formula, case, functional, remark, result
otherwise H-covered Si(001)-(2×1) with SB steps (nonrebonded), "reaction GeH3* + H* → GeH2* + H2(g) (elimination from an adsorbed fragment; the group's H leaves with the other site's H) at two neighbouring atoms of a step's edge (Si-GeH3 and Si-H), 4.73 nm² supercell", transition-state theory on RPBE//r²SCAN+rVV10, not checked against measurements, log10(k/s⁻¹) at 400 °C -1.4; log10(k/s⁻¹) at 600 °C 2.4; log10(k/s⁻¹) at 800 °C 4.8; log10(k/s⁻¹) at 1000 °C 6.4
Si3Ge (P-4m2) with N on 12.5% of the Ge sites (1.5×10²¹ cm⁻³), "ordered alloy, periodic array of neutral dopants, at the undoped r2SCAN lattice, site symmetry m, no spin-orbit coupling", LAK on r²SCAN geometries, "not checked against measurements; another form is close in energy, and other methods may prefer it", "calculated ⟨E⟩ − Ev of the majority-spin impurity band in the bandgap 0.08 eV; calculated E_bottom(in-gap impurity band, majority spin) − EV -0.13 eV; calculated height of the majority-spin in-gap dopant band top above the VB edge 0.20 eV; majority-spin in-gap impurity band (IB) filling factor 100 %; dopant (N) contribution to the spin-majority defect band in the gap 12 %; total projected weight on N's neighbors of the in-gap impurity states in the majority spin channel 36 %"
elementary step SiFI2* → SiFI* + I* on Si-terminated MoSi2(10-11) (hexagonal phase), -, harmonic transition-state theory on RPBE//rev-vdW-DF2, the surface itself rearranges, "log10 of the site-normalized backward rate constant in s⁻¹ at unit coverages, 300 °C 5.9"
MoO2Cl2* on bixbyite Y2O3(111) fluorinated with 3.1 bridging F per nm², "molecular adsorbate, areal density 0.52 nm⁻²", HSE06-D3//r²SCAN+rVV10, "not checked against measurements; at best metastable, as a reacted form is lower in r2SCAN+rVV10", "adsorption energy, negative when adsorption is favourable -2.65 eV"